{"formula": "hafnium diboride (HfB2)", "sg": "P6/mmm, #191", "case": "Co-for-B substitution", "xc": "optB86b-vdW on r²SCAN geometries", "remark": "not checked against measurements; may not be converged with the cell's size", "Co impurity formation energy, referenced to bulk Co and bulk B [eV]": 2.69}